When a nanosheet of CrPSe4 (both in-plane lattice constants changed by +2.4%) is calculated with PET-OMat-S (machine-learned potential), the strain energy is 7.233 meV atom⁻¹ and the average in-plane stress σ2D (+ tensile, − compressive) is 1.230 N/m.